First-principles data

Q: What does r²SCAN give for LaAu3Zn2 (Cmcm, no. 63)?
A: The average volume per atom is 20 Å^3/atom.

Task: estimate the HSE result for PbO (P4/nmm).
Answer: calculated bandgap energy 2.2 eV
In experiments on PbO (P4/nmm), the band gap is 1.92 eV (α-PbO litharge, tetragonal).

Task: estimate the the study of a defect (r²SCAN, against HSE06's band edges, with one trapped carrier's self-interaction removed) result for a Mg dopant on a Ge site (Mg_Ge) in orthorhombic perovskite zinc metagermanate.
Answer: formation energy of the defect with the Fermi level at mid-gap, under growth conditions that favour it 1.66 eV

Task: estimate the r²SCAN+rVV10 result for the (001) surface of La2Y2O (P4/mmm).
Answer: specific surface energy 1.1 J/m2

Q: What does r²SCAN give for BaIrF6 (R-3)?
A: The bulk modulus is 43 GPa.

Task: estimate the HSE result for BaSn3O4 (R-3m).
Answer: calculated minimum direct band gap 1.94 eV

Task: estimate the r²SCAN result for Lu2MgS4 (Fd-3m).
Answer: total magnetic moment per atom 0.0 μ_B/atom

Q: What does r²SCAN give for CoIr3 (P63/mmc, no. 194)?
A: The formation energy is 0.0 eV per atom.

Q: What does r²SCAN give for the (0001) facet of Sc4V2O9 (P-3c1, no. 165)?
A: The specific surface energy is 1.4 J/m2.

Task: estimate the HSE result for Cu2ZnSiSe3S (Pc).
Answer: average volume per atom 21 Å^3/atom

Task: estimate the r²SCAN+rVV10 result for the (21-30) facet of ScAlCO (P63mc, no. 186).
Answer: specific surface energy 2.2 J/m2

Task: estimate the r²SCAN result for the (211) surface of pyrochlore Y2Hf2O7 (Fd-3m).
Answer: specific surface energy 1.8 J/m2